Q: What does PBEsol ΔSCF on r2SCAN geometries give for indium at the hafnium position adjacent to an oxygen vacancy in monoclinic HfO₂ (charge -1, on the O site with 3 Hf at 2.04 to 2.14 Å, atom: Hf with 6 O at 2.00 to 2.23 Å, 2.2 Å from the defect) (remark: such values missed their lab check, which had only other elements; the frozen core may make Hf's shifts 10 to 20% too large)?
A: The core-level Hf 4f binding-energy shift (relative to the perfect crystal) is -0.42 eV.